Simulation summary

| Compound | Space group | Case | Method | Remark | Result |
|---|---|---|---|---|---|
| B1-phase GaN with Dy occupying 4.17% of cation sites | - | zero external stress, random alloy modelled by one Ga46Dy2N48 SQS | r2SCAN+rVV10 | - | mean Bader charge of Ga 1.74 e; mean Bader charge of Dy 1.95 e; mean Bader charge of N -1.75 e |
| Cd-doped rock-salt MgO (2 Cd replacing Mg in 16 formula units) | - | one quasi-random cell, stress-free, space group Fmmm, pseudocubic axes a ≤ b ≤ c | DFT (PBEsol) | the same calculation in PBEsol on the r2SCAN+rVV10 structure missed its lab check | optical permittivity along a 3.51; optical permittivity along b 3.51; optical permittivity along c 3.51 |
| amorphous GaZnO_x (Ga/Zn = 2/1) | - | Ga atom (bonded to 4 O; 2.94 Å from the defect) at an O vacancy (charge 0; the missing O was bonded to 2 Ga and 1 Zn; nearest metals Ga at 1.5 Å, Ga at 1.5 Å, Zn at 2.3 Å, Ga at 2.9 Å and Ga at 3.3 Å) | LAK on r2SCAN geometries | such values missed their lab check; a learned potential made the glass; the sign means little, as η is near 1 | quadrupole coupling C_Q of ⁷¹Ga -17.6 MHz |
| metathesis reaction Sc(C2H5)Cl2 + Zn(C2H5)2 → Sc(C2H5)2Cl + Zn(C2H5)Cl in the gas phase | - | - | CCSD(T)//ωB97X-D3(BJ) | not checked against measurements | reaction enthalpy at 298 K 64.1 kJ/mol |
| La2Si2O7 (amorphous) | - | reaction La-O + NH3 → La-NH2 + H-O of one molecule with one La-O bond, for one 2.43 Å La–O linkage taken as typical, its attacked La having 8 bonds to O and its outgoing O having 1 to Si and 2 to La, at 108° and 157° to the linkage | r2SCAN+rVV10 | a learned potential made the glass; other bonds change too; includes a lasting rearrangement of the glass | zero-point correction to the energy of the molecule beside the bond before it reacts (relative to the free gas and the empty glass) 0.14 eV; zero-point correction to the reaction energy (from the free gas and the empty glass) 0.10 eV |
| reconstructed a-Si3N4 surface with NH2 and NH groups, further modified with 6.9 HF per nm² | - | recoil ejection of SiF2(NH2)(NH3) from the surface, kick along the outward normal to the group fragment of 1 Si, 2 F, 2 N and 5 H as a whole, which has 1 Si-N bond to the surface and whose Si lies 1.24 Å below the highest atom, 1.16 nm² cell at 0 K, one trajectory after a recoil of 7.98 eV, the departing fragment being the kicked atoms with any ligands that hung on them, less any that have broken away | r2SCAN molecular dynamics | may be off, as the trajectory didn't conserve energy well; a learned potential made the glass | magnetic moment within the departing fragment's atomic spheres (at 379.7 fs) 0.00 μB |
| wz-MgO with 8 Be in place of Mg in 16 formula units | - | a single unstressed quasi-random cell | DFT (PBEsol) | not checked against measurements; the rock-salt cell is probably only metastable; the rock-salt cell is far from its ideal form; the wurtzite cell's phonons weren't tested | energy relative to the rock-salt phase -55.5 meV per formula unit |
| SiHCl3(ads) → SiCl3(ads) + H(ads) on Si-terminated IrSi(011), axes b < a < c, at an Ir precoverage of 19.1 nm⁻² | - | 1.57 nm² surface supercell | harmonic transition-state theory on r2SCAN+rVV10//rev-vdW-DF2 | the same calculation in rev-vdW-DF2 missed its lab check on clean surfaces' barriers; the surface itself rearranges; it may split as it lands; may be too fast, as any rise to the separated fragments isn't counted; further bonds break past the saddle | log10 of the forward rate constant in s⁻¹ (200 °C) 9.5; log10 of the forward rate constant in s⁻¹ (300 °C) 10.0; log10 of the forward rate constant in s⁻¹ (400 °C) 10.4 |
| tetragonal SrTiO3 | I4/mcm | Os on Ti's site, net spin 0 μB at charge +4 and 1 μB at charge +3 | HSE06 hybrid DFT | depends on the cell's size; may include a distortion of the host itself | transition level above valence band (+4/+3) 0.74 eV; transition level below conduction band (+4/+3) 2.62 eV |
| Sn interstitial in a-In2O3 | - | q = +4, mean over supercells | DD-PBE0 on r2SCAN geometries | not checked against measurements; a learned potential made the glass; a lower path may be missing | barrier to migrate 10 Å from its lowest site 3.47 eV |
| reaction CHCHCHC* → CHCHC* + CH* on Mo/Si-terminated tetragonal MoSi2(110) | - | - | RPBE//rev-vdW-DF2 | not checked against measurements | reaction energy (each species adsorbed separately) -0.74 eV |
| c-boron nitride | - | vacancy–Sc complex (V(B)–Sc(B)), at the energy minimum of the migration path | r2SCAN meta-GGA | not checked against measurements | lowest principal value of the elastic dipole (positive if it expands the crystal) (charge -3, Fermi level at the valence band top) 19.7 eV; middle principal value of the elastic dipole (positive if it expands the crystal) (charge -3, Fermi level at the valence band top) 44.1 eV; highest principal value of the elastic dipole (positive if it expands the crystal) (charge -3, Fermi level at the valence band top) 53.7 eV |